Calculated properties

SevenNet-l3i5 (machine-learned potential) predicts that cadmium manganese oxide (CdMnO$_{2}$) (space group R$\bar{3}$m, rhombohedral) has an elastic stiffness constant C$_{44}$ of 42.35 GPa, a ν$_{VRH}$ of 0.333, an aggregate compressional wave velocity V$_{P}$ of 5.190 km s⁻¹, a transverse sound velocity v$_{t}$ of the polycrystalline aggregate of 2.598 km s⁻¹ and a θ$_{D}$ from the mean sound velocity of 373.8 K.